Mo2SeS3 (space group P3m1) was studied in r²SCAN+rVV10, where its bulk modulus equals 56 GPa.
Within r²SCAN, the (2 1 1) surface of NaBa₄B₃N₆ (space group #229) is found to have an ionization energy of 3.15 eV.
SiO2 (space group P6/mmm) was studied in r²SCAN, where its electronic permittivity by r2SCAN equals 2.04. Experiment gives SiO2 (amorphous) an electronic permittivity of 2.15 (high-frequency dielectric constant).
A neutral vacant Ag site (Vac_Ag) in Li₃Ag₅Cd₈In₈S₂₄ (space group #3) was studied in r²SCAN, where its change of the net moment by a vacancy equals 0.00 μB.
ilmenite-type NaNbO₃ (space group #148) was studied in r²SCAN, where its magnetic moment equals 0.00 μB per atom.
CdTe (space group #129) was studied in r²SCAN+rVV10, where its magnetic moment equals 0.00 μB per atom.
Within r²SCAN+rVV10, CdAl2Br8 (space group Pc) is found to have a formation energy of -1.20 eV per atom.
Within a constant relaxation time in r²SCAN with spin-orbit coupling, HgCdIn₄Se₈ (space group #216) (temperature: 300, doping: 20) is found to have a Seebeck coefficient with 10²⁰ holes per cm³ at 300 K from the bands alone of 307 μV/K.
Within r²SCAN, TlMg4In7S16 (space group P2/m) is found to have a volume of 22.4 Å³ per atom.
ZrRh₃Au₂ (space group #164) was studied in r²SCAN, where its computed band gap equals 0.00 eV.
Within r²SCAN0, MnAl5F18 (space group P-1) (remark: the magnetic order is undecided) is found to have a largest atomic moment of 3.28 μB and a magnetisation of 0.17 T.
Within HSEsol, Ca₄CdO₅ (space group #12) is found to have a volume of 13.2 Å³ per atom.
Within r²SCAN, the (101̄4) surface of TlBiS₂ (space group #166) is found to have a surface energy of 0.25 J/m².
Tl₃SbTeS₂ (space group #8) was studied in r²SCAN+rVV10, where its volume equals 30.1 Å³ per atom.
Bi4Sc3InO16 (space group P2) was studied in r²SCAN, where its shear modulus equals 66 GPa and its Young's modulus equals 173 GPa.
Within RPA, on RPBE's structures, the (101̄0) surface of Rh₆Sn₅B₂ (space group #189) (sites: 1) is found to have an adsorption energy of H in the RPA of -0.33 eV.